First-principles data

Crystal & Symmetry & Case & Method & Remark & Result \\
\hline
NZr & Fm-3m & Fe_Zr at the (111) CTB with a cation twin plane & r²SCAN & - & Bader charge of Fe (on the site nearest the fault plane) 0.88 e; distance from Fe to its nearest atom (on the site nearest the fault plane) 2.367 Å; Bader charge of Fe (far from the fault) 1.06 e; distance from Fe to its nearest atom (far from the fault) 2.29 Å; relaxation volume (far from the fault) -3.3 Å³ \\
RuSi & Pm-3m & Fe migration by the interstitial mechanism & r²SCAN & - & Bader charge of Fe (in the lowest state) -0.81 e; magnetic moment of Fe (in the lowest state) 0 μB; relaxation volume (in the lowest state) 20.2 Å³; shortest Fe-Si distance (in the lowest state) 2.05 Å; shortest Fe-Ru distance (in the lowest state) 2.08 Å \\
Fe-atom interstitial in amorphous SiCN:H film material with hydrogen concentration of 39 at.% & - & charge q = 0, average of all cells & r²SCAN & the glass is a bond-switching model & Bader charge of Fe (at the start of migration) 1.08 e; net spin moment (at the start of migration) 4 μB; distance from Fe to its nearest atom (at the start of migration) 1.73 Å; strain energy of the glass (at the start of migration) 4.51 eV \\
CMo2 & Pbcn & iron dopant on a carbon site & r²SCAN & - & Bader charge of Fe -0.53 e; magnetic moment of Fe 0 μB; relaxation volume 8.2 Å³; shortest Fe-Mo distance 2.14 Å \\
interstitial Fe in amorphous Si3N4 & - & in the +1 charge state, mean over the most stable site of each cell & r²SCAN & a learned potential made the glass; the guest binds to a flaw of the glass in some cells & Bader charge of Fe 0.88 e; net spin moment 3 μB \\
MoN & Pnma & Fe migration by the interstitial mechanism, axes b < c < a & r²SCAN & - & Bader charge of Fe (in the lowest state) 0.42 e; magnetic moment of Fe (in the lowest state) 0 μB; relaxation volume (in the lowest state) 11.6 Å³; shortest Fe-N distance (in the lowest state) 1.79 Å \\
interstitial Fe in amorphous InGaZnO4 & - & charge q = +3, average of all cells & r²SCAN & a learned potential made the glass & Bader charge of Fe (at the transition state of migration) 1.75 e; net spin moment (at the transition state of migration) 5 μB; distance from Fe to its nearest atom (at the transition state of migration) 1.82 Å; strain energy of the glass (at the transition state of migration) 6.58 eV \\
Au & Fm-3m & iron diffusion by exchange with a vacancy, Au-site substitutional–vacancy pair, vacancy also on the Au site & r²SCAN & - & Bader charge of Fe (in the lowest state) 0.91 e; magnetic moment of Fe (in the lowest state) 3.27 μB; relaxation volume (in the lowest state) -10.3 Å³; shortest Fe-Au distance (in the lowest state) 2.82 Å \\